AlCl3* dissociation to AlCl2* and Cl* on the Al/Ni-terminated NiAl(110) surface with 22.4 preadsorbed Ni atoms per nm² (0.94 nm² cell) was studied in rev-vdW-DF2, where its aluminum-chlorine distance in the activated complex (bond being broken) equals 2.72 Å, its absolute value of the transition-state imaginary frequency, frozen slab equals 110 cm^-1, its net Bader charge of the adsorbate at the transition state equals 0.17 e and its E_ZPE(TS) − E_ZPE(IS) equals -0.01 eV.
the reaction Al(CH3)2Cl* → Al(CH3)2* + Cl* on Al-terminated RuAl(100) precovered with 13.0 F per nm² (1.07 nm² cell) was studied in rev-vdW-DF2 (remark: the layer rearranges into a higher form than its reference, and a lower one may exist), where its aluminum-chlorine distance in the activated complex (bond being broken) equals 3.48 Å, its absolute value of the transition-state imaginary frequency, frozen slab equals 63 cm^-1, its net Bader charge of the adsorbate at the transition state equals 0.15 e and its E_ZPE(TS) − E_ZPE(IS) equals 0.00 eV.